Computed values

* Cl₆CoCs₂V [P-3m1]: r2SCAN+U+rVV10 computed minimum direct band gap 1.38 eV
* C₃ClN [P2₁/m]: HSE06 computed minimum direct band gap 5.00 eV
* AgI₂In [I4/mcm]: HSE06 computed minimum direct band gap 1.16 eV
* AlCrMgO₄ spinel [Imma]: r2SCAN+U computed minimum direct band gap 3.72 eV